Simulation summary

Compound  Space group  Functional  Result
InI  Cmcm  r2SCAN+rVV10  minimum optical phonon frequency at q = 0 20 cm-1; highest zone-centre vibrational frequency including the LO shift 110 cm-1
Cs2ZnGeCl6  R3m  r2SCAN+rVV10  minimum optical phonon frequency at q = 0 -28 cm-1; highest zone-centre vibrational frequency including the LO shift 374 cm-1
tetragonal TlInTe2  -  r2SCAN+rVV10  minimum optical phonon frequency at q = 0 22 cm-1; phonon ω_max 189 cm-1
RbKLuF5  #12  r2SCAN+rVV10  minimum optical phonon frequency at q = 0 56 cm-1; highest zone-centre vibrational frequency including the LO shift 473 cm-1
YCo2H6  #225  PBEsol  minimum optical phonon frequency at q = 0 187 cm-1; maximum zone-center phonon frequency without the nonanalytic correction 1700 cm-1; H vibrational wavenumber (in phase with its own images) 1138 cm-1
KCaBr3  #63  r2SCAN+rVV10  minimum optical phonon frequency at q = 0 43 cm-1; highest zone-centre vibrational frequency including the LO shift 254 cm-1; mean polar phonon frequency 95 cm-1
Rb2MoSe4  #62  r2SCAN+rVV10  minimum optical phonon frequency at q = 0 -11 cm-1; highest zone-centre vibrational frequency including the LO shift 364 cm-1
TlPO3  #114  r2SCAN+rVV10  minimum optical phonon frequency at q = 0 22 cm-1; highest zone-centre vibrational frequency including the LO shift 1294 cm-1; mean polar phonon frequency 43 cm-1
PdH  #225  PBEsol  minimum optical phonon frequency at q = 0 156 cm-1; maximum zone-center phonon frequency without the nonanalytic correction 156 cm-1
NaSnAs  #186  r2SCAN+rVV10  minimum optical phonon frequency at q = 0 37 cm-1; highest zone-centre vibrational frequency including the LO shift 227 cm-1
defect chalcopyrite HgAl2S4  -  r2SCAN+rVV10  minimum optical phonon frequency at q = 0 64 cm-1; highest zone-centre vibrational frequency including the LO shift 497 cm-1
LuOI  P4/nmm  r2SCAN+D4  minimum optical phonon frequency at q = 0 49 cm-1; highest zone-centre vibrational frequency including the LO shift 565 cm-1
Pb5Bi2O4F8  #44  r2SCAN+rVV10  minimum optical phonon frequency at q = 0 23 cm-1; highest zone-centre vibrational frequency including the LO shift 500 cm-1; lowest principal static relative permittivity 19.13
CuAuH2Se2  #13  r2SCAN+D4  minimum optical phonon frequency at q = 0 21 cm-1; highest zone-centre vibrational frequency including the LO shift 1917 cm-1
BeAlF5  Cmc21  r2SCAN+rVV10  minimum optical phonon frequency at q = 0 76 cm-1; highest zone-centre vibrational frequency including the LO shift 958 cm-1
K4Po2Te  #166  r2SCAN+rVV10  minimum optical phonon frequency at q = 0 25 cm-1; highest zone-centre vibrational frequency including the LO shift 137 cm-1
Lu2CdSe4  #227  r2SCAN+rVV10  minimum optical phonon frequency at q = 0 43 cm-1; phonon ω_max 223 cm-1
SnClF  P4/nmm  r2SCAN+rVV10  minimum optical phonon frequency at q = 0 -86 cm-1; highest zone-centre vibrational frequency including the LO shift 368 cm-1
Cs2S  #164  r2SCAN+rVV10  minimum optical phonon frequency at q = 0 68 cm-1; highest zone-centre vibrational frequency including the LO shift 210 cm-1; lowest principal static relative permittivity 7.53
Rb6HgS4  #186  r2SCAN+rVV10  minimum optical phonon frequency at q = 0 42 cm-1; highest zone-centre vibrational frequency including the LO shift 250 cm-1; mean polar phonon frequency 132 cm-1
CsLiHfZrS5  #8  r2SCAN+rVV10  minimum optical phonon frequency at q = 0 30 cm-1; highest zone-centre vibrational frequency including the LO shift 422 cm-1
B2O3  #5  r2SCAN+rVV10  minimum optical phonon frequency at q = 0 67 cm-1; highest zone-centre vibrational frequency including the LO shift 1579 cm-1
LiCuZrS3  #11  r2SCAN+rVV10  minimum optical phonon frequency at q = 0 72 cm-1; highest zone-centre vibrational frequency including the LO shift 370 cm-1; mean polar phonon frequency 192 cm-1
K2Lu2HfO6  #12  r2SCAN+rVV10  minimum optical phonon frequency at q = 0 82 cm-1; highest zone-centre vibrational frequency including the LO shift 603 cm-1
YScCl3  #12  r2SCAN+rVV10  minimum optical phonon frequency at q = 0 93 cm-1; highest zone-centre vibrational frequency including the LO shift 297 cm-1
BiCdO2I  #63  r2SCAN+rVV10  minimum optical phonon frequency at q = 0 -19 cm-1; highest zone-centre vibrational frequency including the LO shift 575 cm-1
YBi2O3Cl3  Pmmn  r2SCAN+D4  minimum optical phonon frequency at q = 0 57 cm-1; highest zone-centre vibrational frequency including the LO shift 561 cm-1; lowest principal static relative permittivity 10.37
SrGa2Se4  #97  r2SCAN+rVV10  minimum optical phonon frequency at q = 0 49 cm-1; highest zone-centre vibrational frequency including the LO shift 292 cm-1
NaBiCl4  P-1  r2SCAN+rVV10  minimum optical phonon frequency at q = 0 43 cm-1; highest zone-centre vibrational frequency including the LO shift 291 cm-1; mean polar phonon frequency 69 cm-1
K3NaP2O6F2  P-3m1  r2SCAN+rVV10  minimum optical phonon frequency at q = 0 64 cm-1; highest zone-centre vibrational frequency including the LO shift 1227 cm-1
Ag4CuI4Br  #82  r2SCAN+rVV10  minimum optical phonon frequency at q = 0 20 cm-1; highest zone-centre vibrational frequency including the LO shift 148 cm-1
NaPb2Br5  #140  r2SCAN+rVV10  minimum optical phonon frequency at q = 0 -38 cm-1; highest zone-centre vibrational frequency including the LO shift 158 cm-1